formula; space group; case; theory; remark; maximum zone-center phonon frequency (no LO-TO splitting) [cm⁻¹]
LuAg2GaS4; #82; -; HSE12s; without LO-TO splitting; 358
PtPdIn; #12; +1.8% shear strain between [010] and [001]; r2SCAN meta-GGA; without LO-TO splitting; 185
KLaS2 (potassium lanthanum sulfide); #166; +1.5% uniaxial strain along [1-100]; PET-OMat-S (machine-learned potential); without LO-TO splitting; 231
CdSnZn2Te4; #12; -; HISS; without LO-TO splitting; 149
Ga3AlBP5; #160; -2.25% uniaxial strain along [11-20], other dimensions held; HSE06 hybrid DFT; without LO-TO splitting; 733
Cd4SSeTe2; #111; +6.75% shear strain between [001] and [100]; PET-OMAD-S+D3(BJ) (machine-learned potential); without LO-TO splitting; 261
In3Bi2; #164; -; HSE03; without LO-TO splitting; 105
hexagonal zirconium monoxide; -; +3.6% shear strain between [0001] and [1-100]; HSE06 hybrid DFT; without LO-TO splitting; 542